r2SCAN+D3(BJ)-ATM predicts that a substitutional As impurity at the O site in rhombohedral perovskite KNbO3 (on 1 of 21 sublattice sites) has a net spin magnetic moment per cell of 1 Bohr magnetons and a largest single-site spin moment (m_max) of 0.446 Bohr magnetons.
r2SCAN+rVV10 gives a neutral Ba-on-K antisite in trigonal K2BaMnV2O8 (space group P-3m1) (28 atoms per supercell) a net spin magnetic moment per cell of 11 Bohr magnetons and a largest single-site spin moment (m_max) of 4.262 Bohr magnetons.
r2SCAN gives a neutral O vacancy (3-fold site) in LiFePO4 (space group Cmcm) (28-atom cell) a net spin magnetic moment per cell of 16 Bohr magnetons and a largest single-site spin moment (m_max) of 3.567 Bohr magnetons.
r2SCAN+rVV10 gives a substitutional Br impurity at the S site (site 1 of 2) in trigonal Hf3ZrS2Se6 (space group P3m1) (on 1 of 8 sublattice sites) (remark: doubtful: the moment doesn't fit the electron count, so bands are partly filled on this k-mesh) a net spin magnetic moment per cell of 0.523 Bohr magnetons and a largest single-site spin moment (m_max) of 0.087 Bohr magnetons.
AM05 gives a neutral In vacancy (site 2 of 6) in triclinic In6Al2P5As3 (space group P1) (32 atoms per supercell) (remark: doubtful: the moment doesn't fit the electron count, so bands are partly filled on this k-mesh) a net spin magnetic moment per cell of 1.113 Bohr magnetons and a largest single-site spin moment (m_max) of 0.144 Bohr magnetons.
LDA gives As substituting for Cu in CuC2N3 (space group Cmcm) (1 in 6) (remark: doubtful: the moment doesn't fit the electron count, so bands are partly filled on this k-mesh) a net spin magnetic moment per cell of 1.131 Bohr magnetons and a largest single-site spin moment (m_max) of 0.290 Bohr magnetons.
r2SCAN+D3(BJ)-ATM predicts that a substitutional Ta impurity at the Hf site (site 1 of 2) in monoclinic Sr3CaHf4O12 (space group Pm) (on 1 of 8 sublattice sites) has a net spin magnetic moment per cell of 1 Bohr magnetons and a largest single-site spin moment (m_max) of 0.401 Bohr magnetons.
r2SCAN gives a substitutional C impurity at the N site in orthorhombic LaZrNO2 (space group Pnma) (on 1 of 8 sublattice sites) (remark: doubtful) a net spin magnetic moment per cell of 0.333 Bohr magnetons and a largest single-site spin moment (m_max) of 0.165 Bohr magnetons.
PBEsol predicts that a substitutional Cr impurity at the Al site (next to 3 C) in rhombohedral Al6C3N2 (space group R-3m) (on 1 of 18 sublattice sites) (remark: doubtful: the moment doesn't fit the electron count, so bands are partly filled on this k-mesh) has a net spin magnetic moment per cell of 2.041 Bohr magnetons and a largest single-site spin moment (m_max) of 1.680 Bohr magnetons.
r2SCAN predicts that Cr substituting for In in In2S3 (space group R-3c) (1 in 12) has a net spin magnetic moment per cell of 2.997 Bohr magnetons and a largest single-site spin moment (m_max) of 3.020 Bohr magnetons.
AM05 predicts that a substitutional Au impurity at the Mo site (site 1 of 2) in β-MgMoO4 (space group C2/m) (on 1 of 4 sublattice sites) has a net spin magnetic moment per cell of 3 Bohr magnetons and a largest single-site spin moment (m_max) of 0.613 Bohr magnetons.
r2SCAN+rVV10 gives a substitutional Fe impurity at the Hg site in orthorhombic HgO (on 1 of 16 sublattice sites) (remark: doubtful: the moment doesn't fit the electron count, so bands are partly filled on this k-mesh) a net spin magnetic moment per cell of 4.963 Bohr magnetons and a largest single-site spin moment (m_max) of 3.790 Bohr magnetons.
SOGGA11 predicts that a substitutional Pd impurity at the Sc site in thortveitite-type Sc2Si2O7 (on 1 of 8 sublattice sites) has a net spin magnetic moment per cell of 0.999 Bohr magnetons and a largest single-site spin moment (m_max) of 0.618 Bohr magnetons.
r2SCAN+rVV10 predicts that a substitutional Bi impurity at the S site in tetragonal CuIn3P2S2 (space group P-4m2) (on 1 of 8 sublattice sites) (remark: doubtful) has a net spin magnetic moment per cell of 0.333 Bohr magnetons and a largest single-site spin moment (m_max) of 0.066 Bohr magnetons.
AM05 predicts that a substitutional Se impurity at the I site in rocksalt LiI (on 1 of 27 sublattice sites) has a net spin magnetic moment per cell of 0.998 Bohr magnetons and a largest single-site spin moment (m_max) of 0.287 Bohr magnetons.
PBEsol gives a substitutional Sb impurity at the Se site in orthorhombic BaYAgSSe2 (space group Cmcm) (on 1 of 12 sublattice sites) (remark: doubtful) a net spin magnetic moment per cell of 0.251 Bohr magnetons and a largest single-site spin moment (m_max) of 0.064 Bohr magnetons.
PBEsol predicts that a substitutional Sb impurity at the Ti site in monoclinic TiGeO4 (space group P2/c) (on 1 of 4 sublattice sites) (remark: doubtful) has a net spin magnetic moment per cell of 0.219 Bohr magnetons and a largest single-site spin moment (m_max) of 0.051 Bohr magnetons.
r2SCAN gives a neutral In vacancy (site 2 of 2) in rhombohedral ScInO3 (space group R3) (40 atoms per supercell) a net spin magnetic moment per cell of 3 Bohr magnetons and a largest single-site spin moment (m_max) of 0.753 Bohr magnetons.
r2SCAN+rVV10 gives Se substituting for In in wurtzite InAs (space group P63mc) (1 in 18) (remark: doubtful: the moment doesn't fit the electron count, so bands are partly filled on this k-mesh) a net spin magnetic moment per cell of 0.750 Bohr magnetons and a largest single-site spin moment (m_max) of 0.201 Bohr magnetons.
r2SCAN predicts that a substitutional Zr impurity at the In site in tetragonal AgCd2InSe4 (space group I-42m) (on 1 of 4 sublattice sites) (remark: doubtful: the moment doesn't fit the electron count, so bands are partly filled on this k-mesh) has a net spin magnetic moment per cell of 0.777 Bohr magnetons and a largest single-site spin moment (m_max) of 0.377 Bohr magnetons.
r2SCAN gives a neutral F interstitial in monoclinic Ca2CrPO7 (space group Cm) (33 atoms per supercell) a net spin magnetic moment per cell of 2 Bohr magnetons and a largest single-site spin moment (m_max) of 0.767 Bohr magnetons.
r2SCAN+D3(BJ)-ATM predicts that a neutral Mg vacancy (6-fold site) in orthorhombic Mg3ZnSn2O8 (space group Imm2) (28 atoms per supercell) has a net spin magnetic moment per cell of 2 Bohr magnetons and a largest single-site spin moment (m_max) of 0.471 Bohr magnetons.
r2SCAN gives a neutral Cu interstitial in SrCuCrS3 (space group P21/m) (24-atom cell) (remark: doubtful: the moment doesn't fit the electron count, so bands are partly filled on this k-mesh) a net spin magnetic moment per cell of 12.85 Bohr magnetons and a largest single-site spin moment (m_max) of 3.185 Bohr magnetons.
r2SCAN predicts that Bi substituting for Pb in K2Pb2O3 (space group I213) (1 in 8) (remark: doubtful) has a net spin magnetic moment per cell of 0.481 Bohr magnetons and a largest single-site spin moment (m_max) of 0.030 Bohr magnetons.